Simulation summary

Mo(CO)6 adsorbed on hydroxylated monoclinic HfO2(-111), with 2.3 terminal OH and 2.3 bridging OH per nm² (1.31 nm² cell, gas at 10 Pa) was studied in transition-state theory on r2SCAN+rVV10 (remark: not checked against measurements), where its log₁₀ of the equilibrium fractional surface coverage of the undissociated molecule at 250 °C, reactions excluded equals -5.5.